{"formula": "mercury pyroantimonate", "sg": "Fd-3m", "xc": "DFT (r2SCAN)", "rms atomic displacement of mercury per Cartesian direction at 298 K [Å]": 0.084, "rms atomic displacement of antimony per Cartesian direction at 298 K [Å]": 0.052, "rms atomic displacement of oxygen per Cartesian direction at 298 K [Å]": 0.081}